Simulation summary

compound	symmetry	system	theory	result
As₂Os₂O₇	Fd3̄m, no. 227	-	SevenNet-0 (machine-learned potential)	ΔEf -0.82 eV/atom
CoNi3Ge2Si2	Pm	+4.5% biaxial strain in the (001) plane	r²SCAN	D(E) averaged from about 0.2 eV below to about 0.2 eV above EF 0.326 states/eV per atom
In₃B₂As₂Sb₃	R3m, no. 160	-	PBE	cell volume per atom 26.8 A^3/atom
CdLa₄OS₆	P6₃mc, no. 186	-	PET-OMat-S (machine-learned potential)	cell volume per atom 22.8 A^3/atom
VTa₂N₃	P6̄, no. 174	-0.75% biaxial strain in the (0001) plane	PET-OMat-S (machine-learned potential)	cell volume per atom 10.7 A^3/atom
NbVSe₄	P6̄m2, no. 187	-1.6% biaxial strain in the (0001) plane	LDA	D(E) averaged from about 0.2 eV below to about 0.2 eV above EF 0.810 states/eV per atom; degree of spin polarisation around EF -12.90 %; maximum atom-resolved spin moment 0.622 μ_B
Pt6Si5	P21/m	-2% uniaxial strain along [010]	PBEsol	D(E) averaged from about 0.4 eV below to about 0.4 eV above EF 0.158 states/eV per atom; E(ε) − E(0) 2.638 meV atom⁻¹; uniaxial stress σ (positive in tension) -2.800 GPa
SnGe₉	R3m, no. 160	-	SevenNet-0 (machine-learned potential)	frequency of the lowest Γ-point optical mode (negative values denote imaginary frequencies) 23.00 cm⁻¹